According to PBE, H in Pd with 10 ppm vacancies at 140 °C and +0.8 GPa (remark: positive pressure is hydrostatic tension) has a migration energy barrier of 0.244 eV and a binding energy E_b of the trap site of 0.147 eV.